First-principles data

According to r2SCAN+rVV10, Nb(100) [Im$\bar{3}$m]/BaTe(100) [Fm$\bar{3}$m] has a shortest distance across of 2.93 Å and an interface dipole of 0.953 eV.

At the r2SCAN+rVV10 level, Nb(100) [Im$\bar{3}$m]/Si$_{2}$N$_{2}$O(010) [Cmc2$_{1}$], coincidence cell 4 shows a shortest distance across of 2.07 Å and an interface dipole of -1.26 eV.